Formula	Case	Method	Remark	Adsorbate binding energy E$_b$ (more negative = stronger binding) [eV]
Hf(OEt)4 adsorbed on amorphous SiO2 with 4.1 F per nm²	coverage 0.69 per nm², intact	HSE06-D3//r2SCAN+rVV10	not checked against measurements; one small patch, and a learned potential made the glass; counts from the monomer, though the vapour can be largely dimers; the surface is metastable, as it has a lower form	-1.36